Computed values

MnP2Sc6 (space group P-62m) was studied in r²SCAN, where its mean atomic volume equals 20 A^3/atom. Within r²SCAN, Ca2Ge3MnPd4 (space group P-4m2) is found to have a mean atomic volume of 19 A^3/atom. C15H10F5NO (space group Cc) was studied in r2SCAN+rVV10, where its mean atomic volume equals 10 A^3/atom. La3Al4Ge2 (space group C2/m) was studied in r²SCAN, where its mean atomic volume equals 24 A^3/atom.